Computed values

rev-vdW-DF2 gives Sn8C7Ge in P3m1 (+1.6% biaxial strain in the (0001) plane) (remark: doubtful) an energy relative to the unstrained cell of 6.271 meV/atom.
PET-OMat-S (machine-learned potential) predicts that a sheet of Bi3SbSe2Te4 (+1.5% biaxial strain in its plane) has an energy relative to the unstrained cell of 2.905 meV/atom and a mean in-plane stress, positive in tension of 0.926 N/m.
PBEsol predicts that LiNaNb2O6 in No. 146 (+2% biaxial (11-20) strain at constant perpendicular cell length) has an energy relative to the unstrained cell of 6.119 meV/atom and a mean in-plane stress, positive in tension of 4.301 GPa.
PET-MAD-S 1.6 (machine-learned potential) gives wurtzite lithium iodide (biaxial ε∥ = -1.5%, (0001) plane) an energy relative to the unstrained cell of 0.781 meV/atom and a mean in-plane stress, positive in tension of -0.251 GPa.
GFN1-xTB (tight binding) predicts that CNTiV in No. 160 (+2% [1-100] uniaxial strain, lateral dimensions fixed) has an energy relative to the unstrained cell of 4.748 meV/atom and a uniaxial stress, positive in tension of 7.565 GPa.
PBEsol+D3(BJ) predicts that enargite (AsCu3S4) (biaxial ε∥ = -0.8%, (001) plane) has an energy relative to the unstrained cell of 1.103 meV/atom and a mean in-plane stress, positive in tension of -1.337 GPa.
CHGNet 0.3.0 (machine-learned potential) gives Ga3P2As in P3m1 (+1.5% shear strain between [11-20] and [0001]) an energy relative to the unstrained cell of 0.188 meV/atom and a shear stress of 0.176 GPa.
MACE-MPA-0 (machine-learned potential) predicts that Cu2CdSnO4 in P-3m1 (+1.6% biaxial strain in the (11-20) plane) has an energy relative to the unstrained cell of 4.420 meV/atom and a mean in-plane stress, positive in tension of 2.908 GPa.